second transition state in the aqueous cleavage of the Si-F bond of SiH3-F by water (helped by HF), 3 further explicit waters, etchant at 1 mol/L, associative path; at this point: Si-F breaks and 5 H transfers by ωB97M-V/SMD//B3LYP-D4 → Wiberg bond order between the central Si and the leaving F 0.21, charge of the central Si in Knizia's intrinsic atomic orbital scheme 1.02 e, IAO charge on the leaving F -0.60 e
second transition state in the aqueous cleavage of the Si-F bond of Si(OH)F2-F by water, 3 further explicit waters, in pure water, associative path; at this point: H transfer by ωB97M-V/SMD//B3LYP-D4 → Wiberg bond order between the central Si and the leaving F 0.51, charge of the central Si in Knizia's intrinsic atomic orbital scheme 2.02 e, IAO charge on the leaving F -0.66 e
intermediate in the aqueous cleavage of the Si-F bond of Si(OH)2F-F by OH⁻, 3 further explicit waters, etchant at 1 mol/L, associative path; at this point: adduct by ωB97M-V/SMD//B3LYP-D4 → Wiberg bond order between the central Si and the leaving F 0.48, charge of the central Si in Knizia's intrinsic atomic orbital scheme 1.95 e, IAO charge on the leaving F -0.67 e
first transition state in the aqueous cleavage of the Si-F bond of Si(OSiH3)3-F (a cluster model of fluorinated SiO2) by HO2⁻ (keeping its O-O bond), 3 further explicit waters, etchant at 1 mol/L, associative path; at this point: Si-O forms by ωB97M-V/SMD//B3LYP-D4 (remark: the vibrations don't confirm a saddle) → Wiberg bond order between the central Si and the leaving F 0.59, charge of the central Si in Knizia's intrinsic atomic orbital scheme 1.97 e, IAO charge on the leaving F -0.60 e, Wiberg bond index of the forming Si–O bond 0.10
the first intermediate in the aqueous cleavage of the Si-F bond of SiF3-F by HO2⁻ (keeping its O-O bond), 3 further explicit waters, etchant at 1 mol/L, associative path; at this point: adduct by ωB97M-V/SMD//B3LYP-D4 → Wiberg bond order between the central Si and the leaving F 0.52, charge of the central Si in Knizia's intrinsic atomic orbital scheme 2.04 e, IAO charge on the leaving F -0.64 e, Si-O Wiberg bond order (new bond) 0.64
second transition state in the aqueous cleavage of the Si-F bond of Si(SiH3)3-F (a cluster model of silicon after a halogen's etch) by OH⁻, 3 further explicit waters, etchant at 1 mol/L, associative path; at this point: Si-F breaks by ωB97M-V/SMD//B3LYP-D4 → Wiberg bond order between the central Si and the leaving F 0.18, charge of the central Si in Knizia's intrinsic atomic orbital scheme 0.62 e, IAO charge on the leaving F -0.70 e
second intermediate in the aqueous cleavage of the Si-F bond of Si(OH)3-F by water (helped by NH4⁺), 3 further explicit waters, etchant at 1 mol/L, associative path; at this point: adduct by ωB97M-V/SMD//B3LYP-D4 → Wiberg bond order between the central Si and the leaving F 0.49, charge of the central Si in Knizia's intrinsic atomic orbital scheme 1.92 e, IAO charge on the leaving F -0.66 e
third transition state in the aqueous cleavage of the Si-F bond of Si(OH)F2-F by water, 3 further explicit waters, in pure water, associative path; at this point: Si-F breaks by ωB97M-V/SMD//B3LYP-D4 → Wiberg bond order between the central Si and the leaving F 0.17, charge of the central Si in Knizia's intrinsic atomic orbital scheme 2.02 e, IAO charge on the leaving F -0.63 e
the second transition state in the aqueous cleavage of the Si-F bond of SiF3-F by HO2⁻ (keeping its O-O bond), 3 further explicit waters, etchant at 1 mol/L, associative path; at this point: Si-O forms by ωB97M-V/SMD//B3LYP-D4 → Wiberg bond order between the central Si and the leaving F 0.53, charge of the central Si in Knizia's intrinsic atomic orbital scheme 2.03 e, IAO charge on the leaving F -0.63 e, Wiberg bond index of the forming Si–O bond 0.06
the first intermediate in the aqueous cleavage of the Si-F bond of SiF3-F by NH3, 3 further explicit waters, etchant at 1 mol/L, associative path; at this point: adduct by ωB97M-V/SMD//B3LYP-D4 → Wiberg bond order between the central Si and the leaving F 0.60, charge of the central Si in Knizia's intrinsic atomic orbital scheme 2.06 e, IAO charge on the leaving F -0.60 e, Si-O Wiberg bond order (new bond) 0.70
first intermediate in the aqueous cleavage of the Si-F bond of Si(OH)F2-F by acid hydrolysis with H3O⁺, 3 further explicit waters, etchant at 1 mol/L, associative path; at this point: adduct by ωB97M-V/SMD//B3LYP-D4 → Wiberg bond order between the central Si and the leaving F 0.57, charge of the central Si in Knizia's intrinsic atomic orbital scheme 2.06 e, IAO charge on the leaving F -0.62 e
the first transition state in the aqueous cleavage of the Si-F bond of Si(OSiH3)3-F (a cluster model of fluorinated SiO2) by water (helped by F⁻), 3 further explicit waters, etchant at 1 mol/L, associative path; at this point: Si-O forms by ωB97M-V/SMD//B3LYP-D4 → Wiberg bond order between the central Si and the leaving F 0.56, charge of the central Si in Knizia's intrinsic atomic orbital scheme 1.95 e, IAO charge on the leaving F -0.61 e, Wiberg bond index of the forming Si–O bond 0.20